Simulation summary

Within CCSD(T)//ωB97X-D3(BJ), the gas-phase ion-pair formation e⁻ + AlF3(CO) → AlF2(CO)⁺ + F⁻ + e⁻ (remark: not checked against measurements) is found to have a thermochemical threshold energy at 0 K of 10.94 eV.
Within r²SCAN, an Al substitutional on Ti (Al_Ti) in C54 titanium disilicide (remark: not checked against measurements) is found to have a lowest principal value of the elastic dipole (positive if it expands the crystal) of -1.7 eV, a middle principal value of the elastic dipole (positive if it expands the crystal) of 1.5 eV and a highest principal value of the elastic dipole (positive if it expands the crystal) of 3.9 eV.